First-principles data

formula; case; method; remark; result
Sc-doped m-Hf0.5Zr0.5O2 (P21/c), 12.5 cat% Sc, with 3.12% compensating O vacancies; epitaxial constraint: polar phase (001), biaxial strain -2%, orientation of lowest energy for this phase, 1 SQS, Hf14Zr14Sc4O62; DFT (r2SCAN); not checked against measurements; "mean static relative permittivity at constant strain 17.3; clamped static out-of-plane κ for the long axis along the film normal and the 2-fold axis in the film plane 15.6; average high-frequency dielectric constant ε∞ 4.63; ε_min^S (static, smallest principal value) 15.0; median principal value of the static relative permittivity tensor, constant strain 18.3; largest principal low-frequency dielectric constant, clamped (fixed strain) 18.5"
(La, Al) co-substituted perovskite SrTiO3 (1 La on Sr sites and 1 Al on Ti sites per 4 formula units); lowest arrangement found, (111) film clamped to the lattice of SrRuO3, space group P1, pseudocubic axes a ≤ b ≤ c, single domain at 0 K and fixed strain; DFT-LDA; "the same calculation in r2SCAN+rVV10 missed its lab check; functionals disagree on how polar it is; for one orientation of the dopants; the cell is polar, so this may be a frozen ferroelectric's response; omits the quantum motion that keeps real SrTiO3 non-polar"; "average static dielectric constant 114; out-of-plane static dielectric constant 107; εa(0) 102; static εr along b 179; static permittivity parallel to the c axis 61.1"
polar Pca2₁ Hf0.5Zr0.5O2 containing Al on 18.8% of cation sites together with compensating O-site vacancies on 4.69% of O sites; fully relaxed, single Hf13Zr13Al6O61 SQS; r²SCAN+rVV10; -; "mean static relative permittivity at constant strain 21.0; κ along the long axis a (static, fixed strain) 19.5; static dielectric constant along b at fixed strain 21.4; clamped static relative permittivity along the polar axis c 22.1"
Ruddlesden–Popper (RP) compound Sr4Ti3O10; (001) film at +2% biaxial strain, space group Aea2, the ideal Ruddlesden-Popper cell's axes a ≤ b, single domain at 0 K and fixed strain; DFT (PBEsol); "the same calculation in r2SCAN+rVV10 missed its lab check; the cell is polar, so this may be a frozen ferroelectric's response"; "average static dielectric constant 63.0; out-of-plane static dielectric constant 30.5; εa(0) 79.2; static εr along b 79.2; static permittivity parallel to the c axis 30.5"
Ga-doped m-ZrO2 (P21/c), 12.5 cat% Ga, with 3.12% compensating O vacancies; epitaxial constraint: polar phase (001), biaxial strain 0%, orientation of lowest energy for this phase, 1 SQS, Zr28Ga4O62; DFT (PBEsol); not checked against measurements; "mean static relative permittivity at constant strain 20.7; clamped static out-of-plane κ for the long axis along the film normal and the 2-fold axis in the film plane 17.4; average high-frequency dielectric constant ε∞ 5.21; ε_min^S (static, smallest principal value) 17.3; median principal value of the static relative permittivity tensor, constant strain 21.8; largest principal low-frequency dielectric constant, clamped (fixed strain) 23.1"
Pr-doped m-ZrO2 (P21/c), 6.25 cat% Pr, with 1.56% compensating O vacancies; fully relaxed, single Zr30Pr2O63 SQS; DFT (PBEsol); -; "mean static relative permittivity at constant strain 21.1; ε_min^S (static, smallest principal value) 17.4; median principal value of the static relative permittivity tensor, constant strain 22.1; largest principal low-frequency dielectric constant, clamped (fixed strain) 23.8"
polar Pca2₁ ZrO2 containing Ba on 3.12% of cation sites together with compensating O-site vacancies on 1.56% of O sites; (001) film, εxx = εyy = +2%, single SQS cell (Zr31BaO63); DFT (r2SCAN); not checked against measurements; "mean static relative permittivity at constant strain 29.4; static dielectric constant normal to the film at fixed strain 31.4; average high-frequency dielectric constant ε∞ 4.97; κ along the long axis a (static, fixed strain) 23.5; static dielectric constant along b at fixed strain 33.2; clamped static relative permittivity along the polar axis c 31.4"
(Y, Nb) co-doped monoclinic HfO2 (P21/c) with 3.12% Y and 3.12% Nb on the cation sites; fully relaxed, single Hf30YNbO64 SQS; DFT (r2SCAN); -; "mean static relative permittivity at constant strain 18.1; ε_min^S (static, smallest principal value) 14.8; median principal value of the static relative permittivity tensor, constant strain 18.8; largest principal low-frequency dielectric constant, clamped (fixed strain) 20.7"
polar Pca2₁ Hf0.25Zr0.75O2 containing Sc on 6.25% of cation sites together with compensating O-site vacancies on 1.56% of O sites; fully relaxed, single Zr23Hf7Sc2O63 SQS; DFT (PBEsol); -; "mean static relative permittivity at constant strain 25.2; κ along the long axis a (static, fixed strain) 21.8; static dielectric constant along b at fixed strain 26.9; clamped static relative permittivity along the polar axis c 26.8"
monoclinic (P21/c) ZrO2 with Al on 12.5% of the cation sites and compensating vacancies on 3.12% of the O sites, with the dopants filling adjacent cation planes in turn, normal to the polar phase's a axis; variable-cell relaxation to zero stress, Zr28Al4O62 supercell; r²SCAN+rVV10; -; "mean static relative permittivity at constant strain 19.1; ε_min^S (static, smallest principal value) 15.7; median principal value of the static relative permittivity tensor, constant strain 20.0; largest principal low-frequency dielectric constant, clamped (fixed strain) 21.6"
Ruddlesden-Popper Sr2TiO4; (001) film at +3% biaxial strain, space group Aea2, the ideal Ruddlesden-Popper cell's axes a ≤ b, single domain at 0 K and fixed strain; DFT (PBEsol); "the same calculation in r2SCAN+rVV10 missed its lab check; functionals give different space groups; the cell is polar, so this may be a frozen ferroelectric's response"; "average static dielectric constant 52.1; out-of-plane static dielectric constant 16.8; εa(0) 69.8; static εr along b 69.8; static permittivity parallel to the c axis 16.8"
SrTiO3–CaTiO3 perovskite superlattice with (110) orientation; 1 and 1 cation planes in turn, stress-free, space group P42mc, pseudocubic axes a ≤ b, single domain at 0 K and fixed strain; DFT-LDA; "the same calculation in r2SCAN+rVV10 missed its lab check; the cell is polar, so this may be a frozen ferroelectric's response; omits the quantum motion that keeps real SrTiO3 non-polar"; "average static dielectric constant 97.6; static εr normal to the layers 123; εa(0) 123; static εr along b 123; static permittivity parallel to the c axis 45.8"
polar orthorhombic (Pca21) ZrO2 with Y on 12.5% of the cation sites and W on 6.25% of the cation sites; stress-free, one quasi-random Zr26Y4W2O64 cell; DFT-LDA; -; "mean static relative permittivity at constant strain 25.7; κ along the long axis a (static, fixed strain) 21.7; static dielectric constant along b at fixed strain 28.5; clamped static relative permittivity along the polar axis c 26.9"
Al,Ge-codoped t-Hf0.5Zr0.5O2 (P42/nmc) with 12.5% Al and 6.25% Ge on the cation sublattice and 3.12% of O sites vacant for charge compensation; fully relaxed, single Hf13Zr13Al4Ge2O62 SQS; DFT (r2SCAN); "the same calculation in r2SCAN+rVV10 missed its lab check; the tetragonal cell is distorted, and is tetragonal only on average"; "mean static relative permittivity at constant strain 25.4; ε_min^S (static, smallest principal value) 19.8; median principal value of the static relative permittivity tensor, constant strain 25.0; largest principal low-frequency dielectric constant, clamped (fixed strain) 31.4"
tetragonal (P42/nmc) HfO2 with Sr on 6.25% of the cation sites and compensating vacancies on 3.12% of the O sites, with the dopants filling adjacent cation planes in turn, normal to the polar phase's c axis; stress-free, Hf30Sr2O62 cell; hybrid DFT (HSE06); "the same calculation in r2SCAN+rVV10 missed its lab check; the tetragonal cell is distorted, and is tetragonal only on average"; "mean static relative permittivity at constant strain 28.9; ε_min^S (static, smallest principal value) 24.5; median principal value of the static relative permittivity tensor, constant strain 27.7; largest principal low-frequency dielectric constant, clamped (fixed strain) 34.5"
tetragonal (P42/nmc) Hf0.5Zr0.5O2 with Ti on 6.25% of the cation sites; clamped to the polar phase's (111) plane at 0% biaxial strain, in its own lowest orientation, one quasi-random Hf15Zr15Ti2O64 cell; DFT (r2SCAN); "the same calculation in r2SCAN+rVV10 missed its lab check; the tetragonal cell is distorted, and is tetragonal only on average"; "mean static relative permittivity at constant strain 42.5; static relative permittivity perpendicular to the film plane, strain held fixed, 4-fold axis inclined about 55° to the normal 35.4; ε_min^S (static, smallest principal value) 18.9; median principal value of the static relative permittivity tensor, constant strain 40.9; largest principal low-frequency dielectric constant, clamped (fixed strain) 67.7"
tetragonal (P42/nmc) HfO2 with uncompensated O vacancies on 3.12% of the O sites; variable-cell relaxation to zero stress, Hf32O62 supercell; DFT (PBEsol); "the same calculation in r2SCAN+rVV10 missed its lab check; functionals disagree widely"; "mean static relative permittivity at constant strain 80.2; ε_min^S (static, smallest principal value) 18.6; median principal value of the static relative permittivity tensor, constant strain 107.0; largest principal low-frequency dielectric constant, clamped (fixed strain) 115.1"
oxygen-deficient Sc-doped rutile TiO2 (2 Ti-site Sc and 1 O vacancy in 16 f.u.); energetically most favorable arrangement found, no external stress, P1 space group, axes of the rutile parent cell with a ≤ b, single-domain fixed-cell response at 0 K; r²SCAN+rVV10 with PBEsol's Born charges and ε∞; "this method missed its lab check; the rutile cell can't hold a distortion that may lower it; a very soft mode makes the permittivity uncertain along one axis; the cell is polar, so this may be a frozen ferroelectric's response; undoped rutile TiO2 comes out much too soft"; "average static dielectric constant 151; εa(0) 67.7; static εr along b 68.9; static permittivity parallel to the c axis 317"
Sr-doped m-HfO2 (P21/c), 3.12 cat% Sr, with 1.56% compensating O vacancies; epitaxial constraint: polar phase (001), biaxial strain -1%, orientation of lowest energy for this phase, 1 SQS, Hf31SrO63; DFT-LDA; not checked against measurements; "mean static relative permittivity at constant strain 17.1; clamped static out-of-plane κ for the long axis along the film normal and the 2-fold axis in the film plane 14.6; average high-frequency dielectric constant ε∞ 4.96; ε_min^S (static, smallest principal value) 14.3; median principal value of the static relative permittivity tensor, constant strain 18.1; largest principal low-frequency dielectric constant, clamped (fixed strain) 18.8"
polar Pca2₁ ZrO2 containing Ba on 6.25% of cation sites together with compensating O-site vacancies on 3.12% of O sites; (111) film, εxx = εyy = -2%, single SQS cell (Zr30Ba2O62); r²SCAN+rVV10; not checked against measurements; "mean static relative permittivity at constant strain 25.3; static dielectric constant normal to the film at fixed strain 28.6; average high-frequency dielectric constant ε∞ 5.00; κ along the long axis a (static, fixed strain) 21.7; static dielectric constant along b at fixed strain 23.8; clamped static relative permittivity along the polar axis c 30.4"
Tb-doped m-Hf0.5Zr0.5O2 (P21/c), 12.5 cat% Tb, with 3.12% compensating O vacancies; fully relaxed, single Hf14Zr14Tb4O62 SQS; DFT (r2SCAN); -; "mean static relative permittivity at constant strain 18.8; ε_min^S (static, smallest principal value) 16.2; median principal value of the static relative permittivity tensor, constant strain 19.3; largest principal low-frequency dielectric constant, clamped (fixed strain) 20.9"
(Sc, Ta) co-doped monoclinic Hf0.5Zr0.5O2 (P21/c) with 6.25% Sc and 6.25% Ta on the cation sites; fully relaxed, single Hf14Zr14Sc2Ta2O64 SQS; DFT (r2SCAN); -; "mean static relative permittivity at constant strain 19.3; ε_min^S (static, smallest principal value) 15.8; median principal value of the static relative permittivity tensor, constant strain 20.2; largest principal low-frequency dielectric constant, clamped (fixed strain) 21.9"
barium and niobium co-doped tetragonal-phase HfO2 (P42/nmc), at 3.12% and 6.25% of cation sites, respectively; fully relaxed, single Hf29Nb2BaO64 SQS; hybrid DFT (HSE06); "the same calculation in r2SCAN+rVV10 missed its lab check; the tetragonal cell is distorted, and is tetragonal only on average"; "mean static relative permittivity at constant strain 30.4; ε_min^S (static, smallest principal value) 22.1; median principal value of the static relative permittivity tensor, constant strain 31.9; largest principal low-frequency dielectric constant, clamped (fixed strain) 37.4"
polar Pca2₁ Hf0.5Zr0.5O2 containing Gd on 6.25% of cation sites together with compensating O-site vacancies on 1.56% of O sites; (001) film, εxx = εyy = 0%, single SQS cell (Hf15Zr15Gd2O63); DFT (r2SCAN); not checked against measurements; "mean static relative permittivity at constant strain 23.8; static dielectric constant normal to the film at fixed strain 25.6; average high-frequency dielectric constant ε∞ 4.81; κ along the long axis a (static, fixed strain) 20.5; static dielectric constant along b at fixed strain 25.3; clamped static relative permittivity along the polar axis c 25.6"